PBEsol predicts that interstitial Si in orthorhombic RhSi (space group Pnma, #62) (remark: the same calculation in r2SCAN missed its lab check on diffusion in compounds; a lower path may exist) has a migration barrier (along a) of 1.46 eV and an activation energy of diffusion, formation plus migration (along a, stoichiometric crystal at 300 °C) of 4.53 eV.
PBEsol predicts that diffusion of the Ni self-interstitial along the metastable form of the coincidence interface of Si-terminated NiSi2(111) with N-terminated TiN(111) (matched at 7:12 surface cells, rotated by 10.9°, TiN strained by -2.8% and -2.8%) (remark: the same calculation in r2SCAN missed its lab check; an idealized interface; the defect's lowest form includes an antisite, and might come apart; the clean interface may be only metastable) has a migration barrier (along [-101]) of 1.93 eV and a migration barrier (along [1-21]) of 1.93 eV.
RPBE predicts that the Si vacancy on Si-terminated A15 Mo3Si(110) (ideal cut, lowest-energy termination) (remark: the same calculation in r2SCAN missed its lab check on pure metals' adatoms; uses lower magnetic states in which it wasn't relaxed) has a migration barrier (along [001]) of 2.23 eV, an activation energy of diffusion, formation plus migration (along [001], stoichiometric crystal at 300 °C) of 3.88 eV, a migration barrier (across [001]) of 2.29 eV and an activation energy of diffusion, formation plus migration (across [001], stoichiometric crystal at 300 °C) of 3.94 eV.
r²SCAN predicts that a surface La vacancy on La-terminated Al₂La(331) (C15 structure) (ideal cut, lowest-energy termination) (remark: this method missed its lab check on pure metals' adatoms; this ideal face wouldn't be stable in equilibrium) has a migration barrier (along [-110]) of 1.91 eV and an activation energy of diffusion, formation plus migration (along [-110], stoichiometric crystal at 300 °C) of 2.91 eV.
PBEsol predicts that vacancy-assisted diffusion of substitutional In on Al sites in wurtzite AlN (path: the lowest for long-range travel within one plane, charge -3) (remark: not checked against measurements) has a migration barrier of 2.18 eV.
PBEsol predicts that diffusion of the Si self-interstitial along the coherent interface of C54 TiSi2(001) with O-terminated α-quartz SiO2(0001) (matched at 1:1 surface cells, rotated by 0.1°, SiO2 strained by -2.9% and -3.4%, with a the shortest axis and c the longest) (remark: the same calculation in r2SCAN missed its lab check; an idealized interface; metastable, as the host can rebuild around the defect) has a migration barrier (along [110]) of 0.95 eV, a migration barrier (in the plane, perpendicular to [110]) of 0.95 eV, a migration barrier in the easiest direction minus the bulk's of 0.85 eV and a migration barrier in the easiest direction minus the bulk's, plus the segregation energy of -0.78 eV.
RPBE gives the Ti adatom on Al/Ti-terminated D022 Al3Ti(112) (ideal cut) (remark: the same calculation in r2SCAN missed its lab check on pure metals' adatoms; its lowest form is Ti on Al's site plus Al adatom; a lower path may exist; uses lower magnetic states in which it wasn't relaxed; this ideal face wouldn't be stable in equilibrium) a migration barrier (along [11-1]) of 1.08 eV, an activation energy of diffusion, formation plus migration (along [11-1], stoichiometric crystal at 300 °C) of 2.92 eV and a migration barrier counted from the lowest metastable state on its path (along [11-1]) of 0.52 eV.
r²SCAN gives the lithium vacancy on the (110) surface of AuCu3-type Al₃Li with mixed Al/Li termination (top atoms shifted to the lowest form found in the cut's own cell) (remark: this method missed its lab check on pure metals' adatoms; this form of the face wouldn't be stable in equilibrium) a migration barrier (along [001]) of 0.32 eV and an activation energy of diffusion, formation plus migration (along [001], stoichiometric crystal at 300 °C) of 0.90 eV.
RPBE gives vacancy-assisted diffusion of substitutional Pt on Ir sites in face-centered cubic Ir (path: the lowest for long-range travel) a migration barrier of 2.53 eV.
RPBE on r2SCAN geometries gives vacancy-mediated Al self-diffusion in hexagonal V₂AlC (space group P6₃/mmc, #194) (self-diffusion) (remark: not checked against measurements; activation energies built on it missed their lab check) a migration barrier (within the (001) plane) of 0.73 eV.
DD-r2SCAN gives vacancy-assisted diffusion of substitutional F on O sites in zircon-type HfSiO₄ (path: the lowest for long-range travel, charge +1) (remark: not checked against measurements) a migration barrier of 4.48 eV.
PBEsol predicts that S interstitial migration in α-Al₂O₃ (path: the lowest for long-range travel, charge +2) (remark: not checked against measurements) has a migration barrier of 2.20 eV.
PBEsol on r2SCAN geometries gives Mo migration by the interstitial mechanism in CoSi2 (space group Fm-3m) (remark: not checked against measurements) a migration barrier (in all three dimensions) of 2.83 eV and a solution energy at the highest saddle (against bulk Mo) of 3.00 eV.
r²SCAN predicts that diffusion of the Al vacancy along the metastable form of the coincidence interface of IrAl(110) with O-terminated α-quartz SiO2(0001) (matched at 10:6 surface cells, rotated by 0°, SiO2 strained by 1.4% and -0.6%) (remark: this method missed its lab check; an idealized interface; the clean interface may be only metastable) has a migration barrier (along [001]) of 3.28 eV, a migration barrier (along [1-10]) of 3.09 eV, a migration barrier in the easiest direction minus the bulk's of 0.58 eV and a migration barrier in the easiest direction minus the bulk's, plus the segregation energy of 1.55 eV.
r²SCAN gives N interstitial migration in anatase TiO₂ (path: the lowest for long-range travel, charge +3) (remark: not checked against measurements) a migration barrier of 1.62 eV, a migration volume (positive if pressure raises the barrier) of 0.3 Å³, a slope of the migration barrier with tensile biaxial strain in the (001) plane of 25 meV/%, a slope of the migration barrier with tensile strain under uniaxial stress along [100] (minimum over orientations) of -57 meV/% and a slope of the migration barrier with tensile strain under uniaxial stress along [100] (maximum over orientations) of 77 meV/%.
RPBE predicts that the Al adatom on Al-terminated A15 Mo3Al(110) (ideal cut, lowest-energy termination) (remark: the same calculation in r2SCAN missed its lab check on pure metals' adatoms; uses lower magnetic states in which it wasn't relaxed; this ideal face wouldn't be stable in equilibrium) has a migration barrier (along [001]) of 0.79 eV and a migration barrier (across [001]) of 1.19 eV.